Task: estimate the r2SCAN result for ordered Zr0.125Ti0.875N (#225).
Answer: bulk modulus B0 289 GPa

Task: estimate the r2SCAN+rVV10 result for K2CuP (Cmcm).
Answer: bulk modulus B0 28 GPa

Q: What does PBEsol give for Zr30In5CBi18 (#162)?
A: The bulk modulus B0 is 104 GPa.

Task: estimate the r2SCAN+rVV10 result for B7O2N5F2 (#4).
Answer: bulk modulus B0 49 GPa

Task: estimate the r2SCAN result for MnGd16Si7O40 (#1).
Answer: bulk modulus B0 136 GPa

Q: What does r2SCAN+rVV10 give for Sr5GeTe3 (#63)?
A: The bulk modulus B0 is 30 GPa.

Task: estimate the r2SCAN result for thorium pyrophosphate (ThP2O7) (#4).
Answer: bulk modulus B0 42 GPa

Task: estimate the r2SCAN+rVV10 result for Hg2MgCs2S4 (#72).
Answer: bulk modulus B0 28 GPa

Q: What does r2SCAN+rVV10 give for ordered WTe1.5Se0.5 (#6)?
A: The bulk modulus B0 is 41 GPa.

Task: estimate the r2SCAN result for AcKN2H2 (#166).
Answer: bulk modulus B0 50 GPa

Q: What does r2SCAN give for ZrTaSi2PS (P4/nmm)?
A: The bulk modulus B0 is 144 GPa.

Q: What does r2SCAN give for GdY6HfSi8O28 (P1)?
A: The bulk modulus B0 is 116 GPa.